## Mo2NbTa6 (C2/m)
r2SCAN results
real part of the dielectric function at 633 nm: -1.5
imaginary relative permittivity (2nk) at 633 nm: 19

## Pt2CaBa2 (Immm)
r2SCAN results
real part of the dielectric function at 633 nm: -0.83
imaginary relative permittivity (2nk) at 633 nm: 11

## TaP2 (C2/m)
r2SCAN results
real part of the dielectric function at 633 nm: 20
imaginary relative permittivity (2nk) at 633 nm: 14

## MgSc2N (Cmcm)
r2SCAN results
real part of the dielectric function at 633 nm: -2.4
imaginary relative permittivity (2nk) at 633 nm: 14